1. TiMoCo6 (space group No. 123), lattice parameters set to TiMoRu6 values: LDA total magnetic moment per atom 0.45 Bohr magnetons per atom